Sc6Mg5Al in Cmmm; r²SCAN; mean Bader basin volume (Sc) 16.9 Å³; mean Bader basin volume (Mg) 24.2 Å³; mean Bader basin volume (Al) 44.1 Å³
Ba3Mg2Bi2Sb2 in C2/m; r2SCAN+rVV10; mean Bader basin volume (Ba) 30.1 Å³; mean Bader basin volume (Mg) 8.7 Å³; mean Bader basin volume (Bi) 59.5 Å³; mean Bader basin volume (Sb) 48.5 Å³
C7H4Cl2O in P2_1/c; r2SCAN+rVV10; mean Bader basin volume (C) 9.5 Å³; mean Bader basin volume (H) 5.9 Å³; mean Bader basin volume (O) 16.9 Å³; mean Bader basin volume (Cl) 28.0 Å³
Sc5GeTe5 in C2/m; r2SCAN+rVV10; mean Bader basin volume (Sc) 11.9 Å³; mean Bader basin volume (Ge) 33.3 Å³; mean Bader basin volume (Te) 39.1 Å³
LaRu2B6 in Immm; r²SCAN; mean Bader basin volume (La) 17.8 Å³; mean Bader basin volume (Ru) 13.6 Å³; mean Bader basin volume (B) 8.0 Å³
Li3Bi2ScS6 in C2/m; r²SCAN; mean Bader basin volume (Li) 4.0 Å³; mean Bader basin volume (Bi) 20.8 Å³; mean Bader basin volume (Sc) 10.3 Å³; mean Bader basin volume (S) 30.2 Å³
HfTi5Ru6 in Immm; r²SCAN; mean Bader basin volume (Hf) 12.2 Å³; mean Bader basin volume (Ti) 9.2 Å³; mean Bader basin volume (Ru) 19.9 Å³
La9Mg5Ni4 in P4/mmm; r²SCAN; mean Bader basin volume (La) 28.3 Å³; mean Bader basin volume (Mg) 27.1 Å³; mean Bader basin volume (Ni) 26.9 Å³
Ag4GeTe3 in Cc; r2SCAN+rVV10; mean Bader basin volume (Ag) 21.1 Å³; mean Bader basin volume (Ge) 20.5 Å³; mean Bader basin volume (Te) 33.5 Å³
Sc5Fe2Te2 in Cmcm; r²SCAN; mean Bader basin volume (Sc) 13.9 Å³; mean Bader basin volume (Fe) 24.2 Å³; mean Bader basin volume (Te) 37.2 Å³
LiCa2PaS5 in Cmc2_1; r2SCAN+rVV10; mean Bader basin volume (Li) 3.5 Å³; mean Bader basin volume (Ca) 14.2 Å³; mean Bader basin volume (Pa) 18.9 Å³; mean Bader basin volume (S) 34.1 Å³
Sr2BiGeSe5 in Cmc2_1; r2SCAN+rVV10; mean Bader basin volume (Sr) 19.8 Å³; mean Bader basin volume (Bi) 24.4 Å³; mean Bader basin volume (Ge) 17.1 Å³; mean Bader basin volume (Se) 33.7 Å³
Mg8Zn3Ga2 in Cmmm; r²SCAN; mean Bader basin volume (Mg) 8.2 Å³; mean Bader basin volume (Zn) 35.8 Å³; mean Bader basin volume (Ga) 47.9 Å³
potassium lanthanum tetrafluoride in Pnma; r²SCAN; mean Bader basin volume (K) 18.7 Å³; mean Bader basin volume (La) 17.2 Å³; mean Bader basin volume (F) 14.7 Å³
Sc4Ni2RhZn in R-3m; r²SCAN; mean Bader basin volume (Sc) 11.0 Å³; mean Bader basin volume (Ni) 21.1 Å³; mean Bader basin volume (Rh) 25.1 Å³; mean Bader basin volume (Zn) 21.4 Å³
LaInCl4 in Pnma; r2SCAN+rVV10; mean Bader basin volume (La) 19.7 Å³; mean Bader basin volume (In) 28.7 Å³; mean Bader basin volume (Cl) 27.7 Å³
RbNaZrTe3 in C2/c; r2SCAN+rVV10; mean Bader basin volume (Rb) 31.4 Å³; mean Bader basin volume (Na) 10.5 Å³; mean Bader basin volume (Zr) 16.8 Å³; mean Bader basin volume (Te) 54.3 Å³
rhenium nitride tetrachloride in I4; r2SCAN+rVV10; mean Bader basin volume (Re) 11.3 Å³; mean Bader basin volume (N) 14.3 Å³; mean Bader basin volume (Cl) 27.3 Å³
SrPtF6 in R-3; r²SCAN; mean Bader basin volume (Sr) 17.8 Å³; mean Bader basin volume (Pt) 12.2 Å³; mean Bader basin volume (F) 15.8 Å³
Na6ZnO4 in P6_3mc; r²SCAN; mean Bader basin volume (Na) 8.8 Å³; mean Bader basin volume (Zn) 10.6 Å³; mean Bader basin volume (O) 19.8 Å³
Zr5MnRu4 in P4/mmm; r²SCAN; mean Bader basin volume (Zr) 13.8 Å³; mean Bader basin volume (Mn) 19.4 Å³; mean Bader basin volume (Ru) 21.8 Å³
Rb3CeSc2Se6 in C2/m; r2SCAN+rVV10; mean Bader basin volume (Rb) 27.9 Å³; mean Bader basin volume (Ce) 21.1 Å³; mean Bader basin volume (Sc) 11.2 Å³; mean Bader basin volume (Se) 36.9 Å³
VFe4 in P4_2/m; r²SCAN; mean Bader basin volume (V) 10.2 Å³; mean Bader basin volume (Fe) 12.3 Å³
Ca2Zn3Ga5 in P-4m2; r²SCAN; mean Bader basin volume (Ca) 14.5 Å³; mean Bader basin volume (Zn) 19.0 Å³; mean Bader basin volume (Ga) 20.8 Å³